compound & space group & functional & B$_{0}$ [GPa] & experimental value \\
\hline
rhombohedral ordered Be$_{2}$Si$_{0.5}$Ge$_{0.5}$ & R-3m, #166 & PBEsol & 100 & - \\
Sr3Lu4O9 & R32 & MACE-MPA-0+D3(BJ) (machine-learned potential) & 122 & - \\
hexagonal Hf$_{2}$Al & P-62m, #189 & HSE06 & 113 & - \\
Mo3Sb & Pm-3n & PET-OMat-S (machine-learned potential) & 210 & - \\
rhombohedral Zr$_{3}$Bi$_{2}$ & R-3m, #166 & PET-OMat-S (machine-learned potential) & 75 & - \\
rhombohedral Ba$_{2}$SrIn$_{3}$Sn$_{3}$H$_{3}$ & R3, #146 & PBEsol & 38 & - \\
monoclinic Cd$_{3}$Sc$_{3}$As$_{3}$Se$_{2}$S & Cm, #8 & SevenNet-l3i5 (machine-learned potential) & 48 & - \\
tetragonal In$_{4}$GeP$_{2}$S & I-42m, #121 & PBEsol & 58 & - \\
trigonal SrCa$_{2}$As$_{2}$ & P-3m1, #164 & LDA & 43 & - \\
cubic Cs$_{2}$LiIrCl$_{6}$ & Fm-3m, #225 & PET-MAD-S 1.6 (machine-learned potential) & 26 & - \\
tetragonal ordered AlP$_{0.4}$As$_{0.2}$Sb$_{0.4}$ & I-4m2, #119 & GAM & 61 & - \\
tetragonal Cd$_{3}$SnS$_{4}$ & P4/mmm, #123 & PBEsol & 76 & - \\
trigonal Pd$_{9}$AlSn$_{2}$ & P-3m1, #164 & HSE06 & 167 & - \\
tetragonal CaScGa & P4/nmm, #129 & PET-MAD-S 1.6 (machine-learned potential) & 56 & - \\
tetragonal YHfCu$_{4}$ & P4/mmm, #123 & PET-OMAD-S (machine-learned potential) & 110 & - \\
rhombohedral KNa$_{2}$Sb & R3m, #160 & PBEsol & 12 & - \\
tetragonal NbRh$_{3}$Ga$_{2}$ & P4/mmm, #123 & HSE06 & 231 & - \\
tetragonal ScPt$_{6}$Zn & P4/mmm, #123 & PET-OMat-S (machine-learned potential) & 199 & - \\
tetragonal GdSnN & P4/nmm, #129 & HSE06 & 34 & - \\
KSrBi & F-43m & PET-OMat-S (machine-learned potential) & 19 & - \\
cubic SrTiO$_{3}$ & - & AFQMC & 192 & bulk modulus 173.3 GPa (cubic perovskite) \\
tetragonal Sc$_{4}$N$_{3}$ & I4/mmm, #139 & SevenNet-0 (machine-learned potential) & 163 & - \\
tetragonal ordered IrIn$_{0.5}$Ga$_{0.5}$ & P4/mmm, #123 & MACE-MPA-0 (machine-learned potential) & 209 & - \\
orthorhombic TiAuZnAl & Pmmm, #47 & PET-OMAD-S (machine-learned potential) & 123 & - \\